cubic CsPbCl3 | vdW-DF3-opt2 | theoretical VBM–CBM gap: 1.98 eV
ferroelectric NaNO2 | PBE | frequency of the highest optical mode at Γ with LO–TO splitting: 1324 1/cm